1. triclinic Mg4Si4SeO11 (#1), mid pair: HSE06 computed gap between filled and empty levels 3.970 eV
2. monoclinic Ag2CuIn4(110) surface (#12), slab thickness = 4.1 Å: r²SCAN (remark: doubtful) density of states within about 0.2 eV of the Fermi level 0.434 states/eV per atom
3. Ni3Sn2 (R-3m), (10-11) surface, 13.2 Å film: r2SCAN+rVV10 (remark: doubtful: it includes the strain energy of another functional's geometry) surface energy 1.47 J/m2
4. tetragonal CaNi4Ge6(001) surface (#121), slab thickness = 13.1 Å: MVS density of states within about 0.2 eV of the Fermi level 0.369 states/eV per atom
5. Rb3K2AgSb2 (R-3m), neutral Rb vacancy (next to 6 K, 2 Rb and 6 Sb), 32-atom cell: LDA (remark: doubtful: the moment doesn't fit the electron count, so bands are partly filled on this k-mesh) computed widest gap near the Fermi level 0.956 eV, computed gap between filled and empty levels 0.000 eV
6. triclinic ordered Cu2GeSTe0.5Se1.5 (#1): rMS-RPBEl density of states within about 0.4 eV of the Fermi level 0.263 states/eV per atom
7. tetragonal Mg4MnPd5 (#123): r²SCAN (remark: not the ground state) net magnetic moment 0.46 μB/atom
8. NiCu5Al4 (P3m1), Si substituting for Al (site 1 of 4), 25% Si: mTASK density of states within about 0.4 eV of the Fermi level 0.382 states/eV per atom, spin polarisation near the Fermi level -33.42 %
9. rhombohedral Cd4Zn3SeTe6 (#160), neutral tellurium on the cadmium site (site 1 of 4), 42-site supercell, all Δμ = 0 relative to the elemental phases: PBEsol formation energy 2.24 eV
10. rhombohedral Mn2Cr3FeO8 (#166), neutral manganese-site vacancy, 28-site supercell, all Δμ = 0 relative to the elemental phases: HSE06 (remark: doubtful: it includes the strain energy of another functional's geometry) formation energy 6.59 eV
11. monoclinic SnFBr (#11), 2D form, 1-layer-thick film: r2SCAN+rVV10 cleavage energy 0.51 J/m2
12. tetragonal Pt4Cu5(001) surface (#139), slab thickness = 3.8 Å: WC computed band gap 0.00 eV
13. rhombohedral Ni3O8 (#148): PBEsol (remark: not the ground state) density of states within about 0.4 eV of the Fermi level 0.465 states/eV per atom, spin polarisation near the Fermi level 18.68 %, largest spin moment on one atom 0.947 μB
14. triclinic BaGeTe3 (#2): PBEsol density 5.541 g/cm³, mean distance to the nearest neighbour 2.775 Å, lattice constant a 5.804 Å, lattice constant b 7.647 Å, lattice constant c 8.122 Å, mean distance from Ge to its 4 nearest neighbours 2.616 Å
15. Nb4N3 (Fmmm): vdW-DF-cx density of states within about 0.4 eV of the Fermi level 0.401 states/eV per atom
16. tetragonal CaRh2P2 (#139), platinum-on-rhodium substitution, 1/10 substitution: PBEsol density of states within about 0.4 eV of the Fermi level 0.509 states/eV per atom